{"compound": "BaGa2TiO6", "space_group": "C2/c", "method": "r2SCAN", "electron effective mass m_e* at 3° from c [mₑ]": 0.49, "effective mass of conduction electrons along a direction inclined 3° to the reciprocal lattice vector a* [mₑ]": 0.85, "b-axis electron effective mass [mₑ]": 0.87}
{"compound": "ErFe4Al8", "space_group": "I4/mmm", "method": "r2SCAN", "avg. Bader charge (Er) [e]": 1.46, "avg. Bader charge (Fe) [e]": -2.02, "avg. Bader charge (Al) [e]": 0.83}